the aqueous conversion of [In(C2H4NO2)(H2O)4]²⁺ (octahedral, singlet, ligand bound by 1 O on N and 1 carbonyl O, protonated at amide N) to [In(C2H4NO2)(H2O)6]²⁺ (dodecahedral, singlet, ligand bound by 1 O on N and 1 carbonyl O, protonated at amide N) (balanced by liquid water; ligand, in any protonation state: acetohydroxamate) was studied in PBE0-D3(BJ)/SMD//B3LYP-D4 with no outer waters (remark: not checked against measurements), where its ΔG°(25 °C) equals 35.2 kJ/mol.

Within ωB97M-V/SMD//B3LYP-D4 with 12 explicit outer waters and a learned potential's vibrations, the aqueous conversion of [Ag(H2O)4]⁺ (tetrahedral, singlet) to [Ag(H2O)3]⁺ (T-shaped, singlet) (water in the balanced reaction taken as liquid) (remark: not checked against measurements; unsure by about 10 kJ/mol) is found to have a ΔG°(25 °C) of 24.0 kJ/mol.

the aqueous conversion of [In(CH3S)(H2O)5]²⁺ (distorted octahedral, singlet, ligand bound by 1 thiol S) to [In(CH3S)(H2O)6]²⁺ (pentagonal bipyramidal, singlet, ligand bound by 1 thiol S) (balanced by liquid water; ligand, in any protonation state: methanethiolate) was studied in r2SCAN-D4/SMD//B3LYP-D4 with no outer waters (remark: not checked against measurements), where its ΔG°(25 °C) equals 16.1 kJ/mol.

the aqueous conversion of [Cu(NH3)(H2O)2]⁺ (distorted T-shaped, singlet) to [Cu(NH3)(H2O)3]⁺ (tetrahedral, singlet) (balanced by liquid water) was studied in LC-ωPBE-D3(BJ)/SMD//B3LYP-D4 with no outer waters (remark: not checked against measurements), where its ΔG°(25 °C) equals 14.2 kJ/mol.